| Formula | System | Functional | Remark | Result |
|---|---|---|---|---|
| the reaction cyclo[CCHCHCHCHCH]* → cyclo[CCCHCHCHCH]* + H* on Si-terminated TiSi(210) (axes b < c < a) | - | optB88-vdW//rev-vdW-DF2 | not checked against measurements | reaction energy for separately adsorbed reactants and products 0.44 eV |
| detachment of the CCHCHCHCH ring from Ir(cyclo[CCHCHCHCH])(C<sub>2</sub>H<sub>4</sub>)<sub>2</sub>* on Ir(211), with the ring and Ir(C<sub>2</sub>H<sub>4</sub>)<sub>2</sub> both remaining adsorbed | - | optB88-vdW//rev-vdW-DF2 | this method puts whole depositions too far uphill | reaction energy for separately adsorbed reactants and products 0.09 eV |
| elementary step *RhF<sub>5</sub> + *AlH<sub>3</sub>F → *RhHF<sub>5</sub> + *AlH<sub>2</sub>F on the Rh(111) surface | - | optB88-vdW//rev-vdW-DF2 | this method puts whole depositions too far uphill; a bond is so stretched that an adsorbate may be little more than its pieces | reaction energy for separately adsorbed reactants and products 0.83 eV |
| elementary step CH<sub>3</sub>NH<sub>2</sub>* → CH<sub>3</sub>NH* + H* at the Al/Sc-terminated (111) surface of Al<sub>3</sub>Sc | - | RPBE//rev-vdW-DF2 | not checked against measurements | reaction energy for separately adsorbed reactants and products -0.08 eV |
| scission of AlCl₃F* into AlCl₃* and F* on γ-TiAl(110) terminated by Al | - | RPBE//rev-vdW-DF2 | this method puts whole depositions too far uphill | reaction energy for separately adsorbed reactants and products -0.02 eV |
| bare Cu(111) | reaction Hthd → C11H19O2* + H* (by C-H scission; Hthd = 2,2,6,6-tetramethyl-3,5-heptanedione (enol)), 1.48 nm² cell | optB88-vdW//r2SCAN+rVV10 | not checked against measurements | reaction energy from the separated reactants to the adsorbed products 0.08 eV |
| AlN(0001) with 0.75 ML NH<sub>2</sub> + 0.25 ML NH<sub>3</sub> on the surface Al atoms | reaction N-H* + Ru(acac)2(CO)2 → N-Ru(acac)(CO)2* + Hacac (Ru(acac)2(CO)2 = bis(acetylacetonato)dicarbonylruthenium), supercell area of 1.00 nm² | ωB97M-V//r2SCAN+rVV10 | not checked against measurements; the polar slab has an unscreened field | reaction energy from the separated reactants to the adsorbed products 0.31 eV; reaction energy from the separated reactants to the separated products 1.02 eV; reaction energy including product desorption, relative to the separated reactants, with the surface annealed -0.38 eV; desorption energy of the gaseous by-product 0.71 eV |
| bond scission of adsorbed SiCl₂CH₃ that gives SiClCH₃* and Cl* on cobalt (0001) | - | rev-vdW-DF2 | not checked against measurements | reaction energy for separately adsorbed reactants and products -0.52 eV |
| a-Al<sub>2</sub>O<sub>3</sub> slab with 7.2 surface OH per nm² | reaction O-H* + MoF6 → O-MoF5* + HF at a full inhibitor layer of acetic acid (bound by AcOH + OH* → C2H3O2* + H2O; 5.4 per nm²), supercell area of 1.11 nm² | r2SCAN+rVV10 | not checked against measurements; one patch of a glass that a learned potential made; the reference layer relaxed to a lower form; the slab has a lower form | reaction energy from the separated reactants to the separated products 2.08 eV |
| bare (-111) surface of monoclinic HfO<sub>2</sub> | etch step *Hf + *OH + HBr(g) → *Hf-Br + H2O(g) (HBr turning OH into H2O; once the site has reacted with 1 HBr), cell area 1.31 nm² | HSE06-D3(BJ)//r2SCAN+rVV10 | not checked against measurements; other bonds change too | reaction energy from the separated reactants to the separated products -0.36 eV; product desorption energy 0.63 eV |
| CH<sub>3</sub>C(CH<sub>2</sub>)N* + O* → CH<sub>3</sub>C(CH)N* + OH* on W(110) | - | optB88-vdW//rev-vdW-DF2 | not checked against measurements | reaction energy for separately adsorbed reactants and products 0.73 eV |
| reaction Ti(CH3CH(CH3)O)* + H* → Ti* + CH3CH(CH3)OH* on Si-terminated C49-TiSi2(021) (axes a < c < b) | - | RPBE//rev-vdW-DF2 | this method puts whole depositions too far uphill | reaction energy for separately adsorbed reactants and products 1.88 eV |
| reaction Ni(CH2CHCH2)(Cp)* → Ni(CH2CHCH2)* + (Cp)* on Ni/Si-terminated NiSi(111) precovered with 13.0 Si per nm² | A = 1.16 nm² | optB88-vdW//rev-vdW-DF2 | this method puts whole depositions too far uphill | reaction energy for separately adsorbed reactants and products -2.10 eV |
| the reaction Rh(cyclo[CCHCHCHCH])* → Rh* + cyclo[CCHCHCHCH]* on Si-terminated MnP-type RhSi(011) (axes b < a < c) | - | rev-vdW-DF2 | this method puts whole depositions too far uphill | reaction energy for separately adsorbed reactants and products 1.17 eV |
| dissociation of SiClN(C(CH<sub>3</sub>)(NCH(CH<sub>3</sub>)<sub>2</sub>))(CH(CH<sub>3</sub>)<sub>2</sub>)* into SiN(C(CH<sub>3</sub>)(NCH(CH<sub>3</sub>)<sub>2</sub>))(CH(CH<sub>3</sub>)<sub>2</sub>)* and Cl* on Ni-terminated δ-Ni<sub>2</sub>Si(100) (b < a < c setting) | - | rev-vdW-DF2 | not checked against measurements; the surface itself rearranges | reaction energy for separately adsorbed reactants and products -0.23 eV |
| elementary step CH<sub>3</sub>N(CH<sub>2</sub>)CH<sub>2</sub>CN(CH)CH<sub>3</sub>* → CH<sub>3</sub>N(CH)CH<sub>2</sub>CN(CH)CH<sub>3</sub>* + H* at the Al/Co-terminated (110) surface of CoAl | - | rev-vdW-DF2 | not checked against measurements | reaction energy for separately adsorbed reactants and products -0.11 eV |
| reaction IrCl(CO)<sub>2</sub>* → IrCl(CO)* + CO* on Si-terminated IrSi(011) (axes b < a < c) | - | r2SCAN+rVV10//rev-vdW-DF2 | this method puts whole depositions too far uphill | reaction energy for separately adsorbed reactants and products 0.25 eV |
| the reaction AlBr* → Al* + Br* on Al-terminated Al3Ta(110) | - | optB88-vdW//rev-vdW-DF2 | this method puts whole depositions too far uphill; the surface itself rearranges | reaction energy for separately adsorbed reactants and products -0.28 eV |
| Ru(0001) (clean surface) | reaction [C2H2N3]H* + Ru(EtCp)2 → [C2H2N3]Ru(EtCp)* + EtCpH (Ru(EtCp)2 = bis(ethylcyclopentadienyl)ruthenium) at a full inhibitor layer of 1,2,4-triazole (bound by triazole → C2H3N3*; 3.8 per nm²), less one molecule per cell,, supercell area of 1.57 nm² | r2SCAN+rVV10 | not checked against measurements | reaction energy from the separated reactants to the adsorbed products 0.01 eV |
| elementary step CNH<sub>2</sub>* → CNH* + H* at the Co/Si-terminated (100) surface of CoSi | - | rev-vdW-DF2 | not checked against measurements | reaction energy for separately adsorbed reactants and products -0.14 eV |
| Cu2O(100) with 5.6 bridging OH per nm² (a model of copper's native oxide) | reaction [C5H7O2]* + HfCl4 → Cl* + [C5H7O2]HfCl3* at a full inhibitor layer of acetylacetone (enol) (bound by Hacac + OH* → C5H7O2* + H2O; 2.8 per nm²), 1.43 nm² cell | optB88-vdW//r2SCAN+rVV10 | not checked against measurements; a product has no bond to the surface, and might desorb; other bonds change too | reaction energy from the separated reactants to the adsorbed products -1.13 eV |
| (001)-(2×1) surface of Si<sub>0.25</sub>Ge<sub>0.75</sub> strained to silicon (−3.0%), hydrogen-terminated away from the reaction site | reaction Cl* + H* → HCl(g) (recombinative desorption) at the two atoms of one dimer (Si-Cl and Si-H), surface supercell of 2.36 nm² | HSE06-D3(BJ)//r2SCAN+rVV10 | not checked against measurements; one random arrangement of the alloy | energy of reaction to the separated products 2.98 eV |
| the reaction CH3CC* → CH2CC* + H* on Al/Rh-terminated RhAl(110) | - | RPBE//rev-vdW-DF2 | not checked against measurements | reaction energy for separately adsorbed reactants and products 0.62 eV |
| PH<sub>2</sub>* → PH* + H* on the Si-terminated (10-11) surface of hexagonal MoSi<sub>2</sub> | - | RPBE//rev-vdW-DF2 | not checked against measurements; the surface itself rearranges | reaction energy for separately adsorbed reactants and products 0.04 eV |
| surface reaction (CH<sub>3</sub>)<sub>3</sub>CNH<sub>2</sub>(ads) → (CH<sub>3</sub>)<sub>3</sub>CNH(ads) + H(ads) on the Mo/N-terminated (001) plane of β-Mo<sub>2</sub>N | - | RPBE//rev-vdW-DF2 | not checked against measurements | reaction energy for separately adsorbed reactants and products 0.17 eV |
| otherwise H-covered Si(001)-2×1 | reaction Si2H5* → SiH* + SiH4(g) (elimination from an adsorbed fragment; the group's SiH3 leaves with one of its own H atoms) at the two atoms of one dimer (Ge-Si2H5 and Ge-H), 2.36 nm² cell | HSE06-D3(BJ)//r2SCAN+rVV10 | not checked against measurements | energy of reaction to the separated products 2.04 eV; E<sub>rxn</sub>, adsorbed final state, no desorption 1.84 eV; desorption energy of the gaseous product 0.20 eV |
| NH<sub>3</sub>* + Br* → NH<sub>2</sub>* + HBr* on Mo(110) | - | optB88-vdW//rev-vdW-DF2 | not checked against measurements | reaction energy for separately adsorbed reactants and products 1.74 eV |
| scission of chemisorbed SiF into F and Si adatoms on Si-terminated TaSi<sub>2</sub>(10-12) | - | optB88-vdW//rev-vdW-DF2 | not checked against measurements | reaction energy for separately adsorbed reactants and products 0.12 eV |
| non-crystalline Si<sub>3</sub>N<sub>4</sub> with 4.3 surface NH<sub>2</sub> and 4.3 surface NH per square nanometer | reaction [C5H7O2]* + Mo(cht)(CO)3 → [C5H7O2]Mo(cht)(CO)2* + CO (Mo(cht)(CO)3 = tricarbonyl(cycloheptatriene)molybdenum) at a full inhibitor layer of acetylacetone (enol) (bound by Hacac + NH2* → C5H7O2* + NH3; 3.4 per nm²), supercell area of 1.16 nm² | optB88-vdW//r2SCAN+rVV10 | not checked against measurements; its edge-sharing tetrahedra may be unusually reactive; one patch of a glass that a learned potential made; the slab has a lower form | reaction energy from the separated reactants to the adsorbed products 0.22 eV; reaction energy from the separated reactants to the separated products 0.44 eV |
| H-covered GaN(0001), with one Si atom in the nearest like top site that isn't bonded to the site | reaction H* + H* → H2(g) (recombinative desorption) at two neighbouring top atoms (Ga-H and Ga-H), 3/4 ML H, 1.05 nm² supercell | RPBE//r2SCAN+rVV10 | not checked against measurements | E<sub>rxn</sub>, adsorbed final state, no desorption 1.74 eV |
| the reaction Mo(N(CH3)2)2* + H* → Mo(N(CH3)2)* + HN(CH3)2* on Si-terminated Mo3Si(110) | - | r2SCAN+rVV10//rev-vdW-DF2 | this method puts whole depositions too far uphill | reaction energy for separately adsorbed reactants and products 0.13 eV |
| bare TiN(100) slab | reaction Ru(dmbd)(CO)3 → Ru(dmbd)(CO)2* + CO* (Ru(dmbd)(CO)3 = tricarbonyl(2,3-dimethylbutadiene)ruthenium) at a full inhibitor layer of acetic acid (bound by AcOH → C2H3O2* + ½ H2; 5.6 per nm²), less one molecule per cell,, supercell area of 1.78 nm² | optB88-vdW//r2SCAN+rVV10 | not checked against measurements; its electronic state is in doubt | reaction energy from the separated reactants to the adsorbed products -0.16 eV |